With r2SCAN+rVV10//rev-vdW-DF2, we obtain for the reaction Ti(N(CH3)2)* → Ti(CH3NCH2)* + H* on Si/Ti-terminated Ti5Si3(0001) (remark: this method puts whole depositions too far uphill; run without spin, with rev-vdW-DF2's change with spin added; the program warned about an electronic state) a reaction energy (each species adsorbed separately) of -1.66 eV.